DFT results

diamond cubic Si in Fd-3m, Ge on Si's site next to interstitial H, charge 0, spin 1/2, about C3v symmetry, nucleus: Si with 1 H at 1.58 Å and 3 Si at 2.32 Å, 3.29 Å from the atom with the most spin / DD-PBE0 on HSE06 geometries (remark: this charge is never the stable one; probably depends on the cell's size) / net unpaired spin inside the atomic Voronoi polyhedron 0.117 electrons
gas-phase dissociative ionization e⁻ + SnMe3(OiPr) → SnMe2(OiPr) + CH3⁺ + 2 e⁻ / PBE0-D3(BJ)//ωB97X-D3(BJ) (remark: not checked against measurements) / thermochemical onset at 0 K 12.81 eV